Calculations on hexagonal silver rhodium oxide AgRhO2 (P6_3/mmc) with r²SCAN yield a quadrupole coupling size (O) of 0.772 MHz and a highest NQR line (O) of 0.232 MHz.
Calculations on monoclinic Sc6GeAs3S2 (C2/m) with r²SCAN yield an absorption of a small sphere in water (400 to 700 nm) of 14 μm²/μm³ and an absorption of a small sphere in water (700 to 1350 nm) of 7.2 μm²/μm³.